Relaxed structures from a DFT study of S on C's site next to a vacancy of C in SiC (P63mc); 4H polytype, on the C site with 4 Si at 1.89 Å and the C site with 4 Si at 1.88 to 1.90 Å

They can include metastable forms, forms that only their symmetry keeps from distorting, and reference structures, such as a clean host or a free molecule. Many lattices were held, and may come from another functional. Learned potentials proposed many of the starting structures, and made any amorphous part.

A supercell with the defect (78 C, 1 S and 80 Si atoms, charge +2), relaxed in r2SCAN:
159
Lattice="-6.1558 10.6622 0 7.6948 -2.6655 -10.0772 -12.3116 -5.3311 0" pbc="T T T"
Si -6.151 -5.336 -10.073
Si 1.536 -2.67 -10.074
Si 4.61 -2.677 -10.074
Si -0.003 0.001 -10.073
Si 3.074 -0.005 -10.072
Si -1.569 2.66 -10.058
Si 1.528 2.669 -10.074
Si -3.098 5.308 -10.059
Si -0.004 5.328 -10.074
C -6.133 -0.009 -8.255
C -7.689 2.69 -8.256
C -6.146 -5.327 -8.19
C -3.063 -5.327 -8.193
C -7.684 -2.655 -8.193
C -4.606 -2.657 -8.192
C -1.533 -2.661 -8.187
C 1.544 -2.669 -8.19
C 4.625 -2.664 -8.191
C -9.219 0.008 -8.198
C -0.001 0.009 -8.187
C 3.079 0.001 -8.191
C -3.111 0.074 -8.181
Si -6.014 1.859 -8.191
C -10.756 2.673 -8.196
C -1.523 2.691 -8.172
C 1.545 2.673 -8.19
C -6.107 5.267 -8.182
C -3.049 5.332 -8.173
C 0.022 5.342 -8.187
Si -4.607 -6.214 -7.566
Si -3.072 -3.552 -7.562
Si 0.02 -3.564 -7.553
Si -6.148 -3.549 -7.566
Si -7.682 -0.871 -7.585
Si -4.614 -0.881 -7.576
Si -1.538 -0.864 -7.553
Si 1.538 -0.888 -7.561
Si 4.622 -0.884 -7.566
Si -9.214 1.78 -7.586
Si 3.083 1.781 -7.567
Si -7.686 4.442 -7.577
Si 1.554 4.45 -7.562
Si -3.069 7.12 -7.554
Si 0.013 7.116 -7.565
Si 0.016 1.782 -7.549
Si -3.039 1.865 -7.47
Si -4.523 4.435 -7.472
Si -1.501 4.465 -7.545
S -6.103 1.807 -5.803
C -7.694 -6.215 -5.675
C -9.232 -3.558 -5.675
C -6.15 -3.552 -5.671
C -3.072 -3.55 -5.665
C -10.758 -0.881 -5.668
C -7.698 -0.897 -5.68
C -4.595 -0.909 -5.665
C -1.54 -0.883 -5.663
C 1.532 -0.891 -5.673
C -12.312 1.781 -5.672
C -9.243 1.78 -5.68
C 0.023 1.781 -5.659
C -10.77 4.448 -5.67
C -7.703 4.472 -5.664
C -1.52 4.453 -5.65
C -6.154 7.106 -5.664
C -3.073 7.125 -5.667
C -3.019 1.783 -5.601
C -4.585 4.49 -5.604
Si -6.159 -5.331 -5.054
Si -7.701 -2.688 -5.056
Si 3.071 -0.006 -5.059
Si -10.793 2.672 -5.053
Si -1.537 8.007 -5.054
Si -10.754 -2.659 -5.041
Si -4.606 -2.697 -5.03
Si -1.536 -2.663 -5.037
Si -6.146 -0.226 -4.967
Si -12.29 0.011 -5.036
Si -9.232 0 -5.034
Si -3.06 -0.012 -5.01
Si 0.005 0.001 -5.039
Si -1.473 2.684 -5.007
Si -7.885 2.787 -4.967
Si -9.257 5.358 -5.029
Si -6.158 5.352 -5.011
Si -3.032 5.378 -5.013
Si -4.617 8.001 -5.041
Si -4.39 2.797 -4.911
C -9.25 -5.335 -3.179
C -10.766 -2.66 -3.156
C -7.695 -2.657 -3.175
C -12.3 0.002 -3.151
C -9.23 0.001 -3.15
C -0.008 -0.003 -3.158
C -13.858 2.656 -3.175
C -10.763 2.661 -3.172
C -12.326 5.323 -3.169
C -4.623 7.993 -3.158
C -4.622 -2.682 -3.134
C -6.153 -0.007 -3.134
C -3.079 -0.01 -3.135
C -7.697 2.671 -3.135
C -4.603 2.671 -3.1
C -1.525 2.67 -3.129
C -9.25 5.335 -3.132
C -6.164 5.335 -3.136
C -3.072 5.333 -3.138
C -7.699 7.994 -3.149
Si -7.718 -4.438 -2.576
Si -12.315 3.533 -2.573
Si -10.784 -4.44 -2.542
Si -12.295 -1.772 -2.51
Si -9.23 -1.781 -2.519
Si -6.158 -1.805 -2.499
Si -3.08 -1.792 -2.504
Si -13.842 0.883 -2.53
Si -10.77 0.892 -2.516
Si -7.705 0.881 -2.51
Si -4.603 0.876 -2.499
Si -1.534 0.885 -2.51
Si -15.394 3.551 -2.546
Si -9.256 3.565 -2.497
Si -6.157 3.571 -2.498
Si -3.047 3.567 -2.478
Si -10.809 6.199 -2.492
Si -7.708 6.224 -2.504
Si -4.616 6.225 -2.513
Si -6.158 8.884 -2.521
C -10.81 -4.433 -0.655
C -12.321 3.486 -0.711
C -15.393 3.551 -0.652
C -13.916 6.244 -0.713
C -12.307 -1.777 -0.62
C -9.227 -1.777 -0.618
C -6.16 -1.786 -0.614
C -13.857 0.852 -0.646
C -10.768 0.892 -0.617
C -7.693 0.89 -0.624
C -4.623 0.882 -0.618
C -1.55 0.882 -0.621
C -3.078 3.548 -0.606
C -9.242 3.554 -0.613
C -6.161 3.554 -0.618
C -7.72 6.216 -0.613
C -4.623 6.217 -0.623
C -9.249 8.863 -0.613
C -6.161 8.882 -0.628
C -10.86 6.169 -0.548
Si -13.856 2.613 -0.077
Si -12.495 5.226 -0.083
Si -15.439 5.351 -0.081
Si -10.773 -2.664 -0.007
Si -7.693 -2.68 -0.011
Si -12.308 -0.005 -0.004
Si -9.232 0 0.001
Si -0.013 -0.002 -0.009
Si -10.784 2.674 -0.009
Si -3.084 5.324 0
Si -4.62 7.996 -0.014
